Simulation summary

optB88-vdW//rev-vdW-DF2 predicts that SiClCH2CHCH2* on Si-terminated IrSi(011) (setting with b < a < c) (remark: the same calculation in rev-vdW-DF2 missed its lab check) has a formation energy with CH4(g), SiH4(g), HCl(g) and H2(g) as reference species of -0.05 eV.

DFT-r2SCAN gives Si-site Zn at the (110) twin boundary in NiSi (MnP structure type) (one solute atom per 0.68 nm²) (remark: not checked against measurements; the fracture surfaces are metastable) a solute-induced change in the work of separation per solute atom in the Rice-Wang model, lowest-energy site on either fracture surface (negative = embrittling) of 0.15 eV, a change in ideal work of separation per area, solute in its most stable free-surface site on either side of 0.04 J/m² and an E(solute at its most stable site on either fracture surface) − E(solute substituted in bulk NiSi) of -0.19 eV.

DFT-r2SCAN gives a Zn atom (bonded to 4 O; 3.60 Å from the defect) at an O vacancy holding one H (charge +1; as H on metal; the missing O was bonded to 3 In; nearest metals In at 2.1 Å, In at 2.2 Å, In at 2.9 Å, In at 3.5 Å and Zn at 3.6 Å) in amorphous In-Zn oxide (In:Zn = 1:5) (remark: such values missed their lab check; a learned potential made the glass) a QCC C_Q for Zn-67 of -16.2 MHz and an electric field gradient asymmetry parameter of 0.60.

rev-vdW-DF2 predicts that one Cu atom on free-standing monolayer 1H-NbS2 with two S vacancies, one in each face and as close as they can be (where it lands) has an atoms-in-molecules (AIM) charge on Cu of -0.22 e, a Hirshfeld moment on Cu of 0.00 μ_B, a total magnetic moment of 0 μ_B and a shortest Cu-Nb distance of 2.64 angstrom.

DD-PBE0 on HSE06 geometries predicts that a Mg(Si) center in Si-I (charge -1, spin 1/2, about C3v symmetry, nucleus: Si with 3 Si at 2.32 to 2.33 Å and 1 Mg at 2.66 Å, with the most spin) (remark: the isotropic part lacks core polarization) has an isotropic part of the ²⁹Si hyperfine tensor of -73.5 MHz and a silicon-29 dipolar hyperfine coupling constant (A∥ − A_iso)/2 of -43.6 MHz.

CCSD(T)//ωB97X-D3(BJ) gives the splitting of a free SeOF4 molecule into neutral SeOF3 and F fragments (remark: not checked against measurements) a ΔE_diss(0 K) of 3.28 eV.

rev-vdW-DF2 predicts that the Ta(NH3)I3 adsorbate on an ε-TaN(10-11) slab with N termination (remark: this method missed its lab check; some starts fell apart, so it may be short-lived) has a formation energy ΔE_f with respect to solid tantalum and gaseous HI, NH3 and H2 of -7.30 eV.

ωB97X-D3(BJ) predicts that gas-phase abstraction from WOF4 by CH3 to form WOF3 and CH3F has a length of the reacting W–F bond in the first reactant of 1.85 angstrom, a Mayer bond order (MBO) of the reactive W–F bond in the first reactant of 1.02 and a Hirshfeld partial charge on the W atom of the first reactant of 1.01 e.

RPBE//r²SCAN+rVV10 gives the etch step CF4(g) → CF3 (on 1 O) + F (on 1 Zr) (CF4 breaking its C-F bond) on bare monoclinic ZrO2(-111) (1.33 nm² cell) (remark: not checked against measurements) an activation barrier relative to the adsorbed state of 2.07 eV, an E_TS relative to the separated reactants of 2.31 eV, an energy barrier for the back reaction of 3.39 eV and an effective barrier, defined as the largest rise from any state to a later state of 2.31 eV.

rev-vdW-DF2 predicts that MoO((CH3)3CN) adsorbed on Mo(321) has an intramolecular Mo–O bond length of the adsorbed species of 2.01 angstrom.

RPBE + defect scattering theory gives a Zr(Al) center in tetragonal Al3Zr (I4/mmm) (the 4c Al site, D023 structure) (remark: not checked against measurements) a Tr(Δρ_0)/(3c) (c → 0) of 50.8 μΩ cm per at.%.

r²SCAN+rVV10 gives AlMe3 adsorbed on bare tetragonal SrTiO3(001), TiO2-ended (coverage 0.83 per nm², intact) (remark: the real surface's reconstruction is left out; at best metastable, as a reacted form is lower in r2SCAN+rVV10) a surface distortion energy of 0.67 eV, an energy cost of distorting the adsorbate from its free geometry to its adsorbed geometry of 1.36 eV, an interaction energy of the deformed adsorbate and surface of -4.49 eV and a dispersion component of the adsorption energy from the nonlocal correlation functional of -0.46 eV.